DFT results

- NbVGe₂Sb₂ (space group P4mm, no. 99): r2SCAN cell volume per atom 18.2 Å³/atom
- Zr3Pd3GeSi2 (space group Imm2): PBEsol cell volume per atom 18.5 Å³/atom
- Ir₄CoRu₄ (space group Imm2, no. 44): PET-OMat-S (machine-learned potential) cell volume per atom 13.8 Å³/atom
- In₃GaAlSb₅ (space group Imm2, no. 44): PBEsol cell volume per atom 32.2 Å³/atom
- Ba2AuN2 (space group C2/c): PET-OMat-S (machine-learned potential) cell volume per atom 25.9 Å³/atom
- BaAg₂Zn₂ (space group I4/mmm, no. 139): r2SCAN+SOC cell volume per atom 23.1 Å³/atom
- Co₄Pd (space group R3̄m, no. 166): PBEsol cell volume per atom 11.4 Å³/atom
- CdSnO3 (space group R3c): B1WC cell volume per atom 12.2 Å³/atom
- RhSbSe₄ (space group C2/m, no. 12): rVV10 cell volume per atom 24.5 Å³/atom
- Y4AsP2Sb (space group Cmmm): PBEsol cell volume per atom 24.0 Å³/atom
- V₄Rh (space group C2/m, no. 12): PET-MAD-S 1.6 (machine-learned potential) cell volume per atom 13.3 Å³/atom
- Hf₂Ru (space group I4/mmm, no. 139): MACE-MPA-0 (machine-learned potential) cell volume per atom 18.7 Å³/atom
- Ta₃TeS (space group Cmcm, no. 63): r2SCAN+D3(BJ) cell volume per atom 20.7 Å³/atom
- Au₇CdInGa₂ (space group C2, no. 5): HSE06 cell volume per atom 19.1 Å³/atom
- Ru₂NiCu (space group P4/mmm, no. 123): r2SCAN+rVV10 cell volume per atom 12.3 Å³/atom
- Cd₄HgS₃Te₂ (space group Cm, no. 8): PET-OMat-S (machine-learned potential) cell volume per atom 30.0 Å³/atom